At the r2SCAN+rVV10 level, t-HfO$_{2}$:Gd (P42/nmc) with 6.25% Gd on the cation sublattice and 1.56% charge-compensating V_O on the O sublattice (on a (111) polar-phase template at +2% epitaxial strain, in its own energetically favored orientation, one Hf$_{30}$Gd$_{2}$O$_{63}$ quasirandom configuration) (remark: this method missed its lab check; the tetragonal cell is distorted, and is tetragonal only on average) shows a relative energy with respect to the ferroelectric Pca2_1 film of 10.9 meV per formula unit.